formula & space group & system & functional & remark & result \\
\hline
cubic O3SrTi & No. 221 & Mg on the Sr site (Mg_Sr) & DD-RSH-CAM & the carriers may be the host's own; a charge may not be stable & max. stable charge state q 2 e \\
rutile O2Sn & - & Zn on the Sn site (Zn_Sn) & r2SCAN with HSE06 band edges & - & max. stable charge state q 1 e; minimum stable charge state -2 e \\
cubic O3Y2 & No. 206 & B in an interstitial position (B_i) & DD-RSH-CAM & a lower state may be missing; this method missed its lab check & max. stable charge state q 3 e; minimum stable charge state -1 e \\
HfO2 & No. 29 & Ta on the Hf site (Ta_Hf) & r2SCAN with HSE06 band edges & a further charge may be stable; this method missed its lab check & max. stable charge state q 1 e; minimum stable charge state -5 e \\
rhombohedral Sb2Te3 & R-3m & Sn on Te's site, on the 6c site with 3 Sb neighbours at a mean 3.00 Å & DD-RSH-CAM & a lower state may be missing; a further charge may be stable; this method missed its lab check & max. stable charge state q 0.00 e; minimum stable charge state -2 e \\
ferroelectric orthorhombic O2Zr & - & P on the O site (P_O), Wyckoff 4a site, coordinated by 3 Zr and 1 O, mean neighbour distance 2.23 Å & HSE06 & a further charge may be stable; not checked against measurements & max. stable charge state q 5 e; minimum stable charge state -1 e \\
wurtzite AlN & - & P in an interstitial position (P_i) & r2SCAN with HSE06 band edges & a lower state may be missing & max. stable charge state q 5 e; minimum stable charge state -1 e \\
2H-Se2W & - & Na on the W site (Na_W) & DD-RSH-CAM & - & max. stable charge state q 0.00 e; minimum stable charge state -2 e \\
monoclinic As2Se3 & - & O on the Se site (O_Se), 4e position, CN = 2 (As), average neighbour distance 2.41 Å & r2SCAN+rVV10 with HSE06 band edges & a lower state may be missing; a charge may not be stable; a further charge may be stable & max. stable charge state q 0.00 e \\
Al7N8Sc & No. 8 & Co on the Sc site (Co_Sc), alloy with an ordered atomic arrangement & DD-RSH-CAM & the carriers may be the host's own; a charge may not be stable; this method missed its lab check & max. stable charge state q 3 e \\
HfO4Zr & No. 2 & In on the Zr site (In_Zr), alloy with an ordered atomic arrangement & r2SCAN with HSE06 band edges & this method missed its lab check & max. stable charge state q 1 e; minimum stable charge state -1 e \\
Al5O12Y3 garnet & - & Ta on the Al site (Ta_Al), 16a site, CN = 6 (O), d_avg = 1.92 Å & HSE06 & - & max. stable charge state q 2 e \\
β-MoSi2 & - & Cr in an interstitial position (Cr_i) & DD-RSH-CAM & a lower state may be missing; this method missed its lab check & max. stable charge state q 0.00 e \\
zinc-blende SeZn & - & Li on the Zn site (Li_Zn) & r2SCAN with HSE06 band edges & this method missed its lab check & max. stable charge state q 0.00 e; minimum stable charge state -1 e \\
wurtzite InN & P63mc & interstitial B & r2SCAN with HSE06 band edges & a lower state may be missing; this method missed its lab check & max. stable charge state q 3 e; minimum stable charge state 0.00 e \\
c-BN & - & Fe on the B site (Fe_B) & DD-RSH-CAM & a charge may not be stable; this method missed its lab check & max. stable charge state q 2 e \\
cubic AsIn & No. 216 & Nb on the In site (Nb_In) & r2SCAN+rVV10 with HSE06 band edges & a charge may not be stable; this method missed its lab check & max. stable charge state q 2 e \\
Al3N4Y & No. 8 & Ga on the Y site (Ga_Y), alloy with an ordered atomic arrangement & DD-RSH-CAM & the carriers may be the host's own; a charge may not be stable & max. stable charge state q 2 e \\
alpha-SnO & P4/nmm & C on O's site & HSE06 & a further charge may be stable; this method missed its lab check & max. stable charge state q 0.00 e \\
tetragonal BaO3Ti & - & Cl in an interstitial position (Cl_i) & r2SCAN with HSE06 band edges & the perfect host is probably unstable at 0 K; a lower state may be missing; the guest may have taken a host atom's site & max. stable charge state q 1 e; minimum stable charge state -1 e \\
alpha-Ga2O3 & R-3c & Zn on Ga's site & HSE06 & not checked against measurements & max. stable charge state q 1 e; minimum stable charge state -1 e \\
Si-I & - & Li in an interstitial position (Li_i) & DD-RSH-CAM & a lower state may be missing; this method missed its lab check & max. stable charge state q 1 e; minimum stable charge state 0.00 e \\
free-standing 1T-HfS2 monolayer with C at the S site & - & - & dielectric-dependent range-separated hybrid r2SCAN & - & upper limit of the stable charge-state range 2 e; lowest stable charge state -2 e \\
sinoite (N2OSi2) & - & Nb on the Si site (Nb_Si) & HSE06 & this method missed its lab check & max. stable charge state q 1 e \\